| crystal | symmetry | system | measured | theory | remark | result |
|---|---|---|---|---|---|---|
| BaPtTeO6 (11-20) surface | P312, #149 | 10.5 Å film | - | SevenNet-l3i5 (machine-learned potential) | doubtful: the cells may differ in a second way, such as a distortion that only some of them made, so their differences needn't come from the stated change | specific surface energy 0.90 J/m² |
| Mn2ReCdGe2 | Cccm, #66 | - | - | HISS | - | net magnetization 1.27 μ_B/atom |
| YNp3Sb4 | Pm-3m, #221 | - | - | PET-OMat-S (machine-learned potential) | - | average volume per atom 30.5 Å³ per atom |
| EuCuGa3 (100) surface | I4mm, #107 | 6.3 Å film | - | DFT (PBEsol) | not the ground state | specific surface energy 1.18 J/m² |
| FeIr2Pt | - | film, in (100) orientation,, about 8 Å thick, with Ru for the outermost Fe | - | DFT-LDA | - | net magnetization 0.33 μ_B/atom |
| AgInGeSe4 | I-4, #82 | neutral In vacancy, 35-atom cell | undoped AgInGeSe4 (tetragonal): band gap 1.58 eV | HSE06 hybrid DFT | doubtful | calculated widest gap in the density of states around EF 1.028 eV |
| rhombohedral Ni3Se2 | R32 | (10-10) surface, 6.9 Å film | - | DFT-LDA | doubtful: it includes the strain energy of another functional's geometry | specific surface energy 1.18 J/m² |
| RbNbCl6 | R-3m, #166 | I dopant on a Cl site, 1 in 24 | - | HSE06 hybrid DFT | doubtful: it includes the strain energy of another functional's geometry | substitutional energy 0.89 eV |
| Ti3In | Pm-3m | Au substituting for In, 1 in 8 | - | r2SCAN+SOC | - | substitutional energy -0.52 eV |
| Zn3Se2Te (100) surface | I-4m2, #119 | 6.1 Å film | - | DFT-LDA | - | ionization energy 5.46 eV |
| PbO | Fm-3m | - | PbO (phase not stated): band gap 2.0 eV (indirect) | SCAN | - | calculated electronic band gap 0.00 eV |
| ScCoGa3 | Pm-3m, #221 | Si dopant on a Ga site (14-fold site), 1 in 18 | - | HSE06 hybrid DFT | - | density of states N(E) averaged over approximately EF ± 0.4 eV 0.324 states/eV per atom |
| TaMoO4 | I41md | (100) surface, 10.3 Å film | - | mBEEF | doubtful: it includes the strain energy of another functional's geometry | specific surface energy 1.19 J/m² |
| PtAl4Si (10-10) surface | R-3m, #166 | 6.1 Å film | - | optB88-vdW | - | density of states N(E) averaged over approximately EF ± 0.2 eV 0.338 states/eV per atom |
| Al5P3Sb2 | Imm2 | - | - | OFR2 | - | average electron effective mass 0.35 mₑ |
| CrIr7 | Fm-3m, #225 | Pt dopant on an Ir site (next to 12 Ir), 1 in 28 | - | PBEsol+DMFT | - | largest screened d-shell local moment in the paramagnetic phase 1.319 μ_B; highest instantaneous on-site magnetic moment of the d electrons 2.437 μ_B |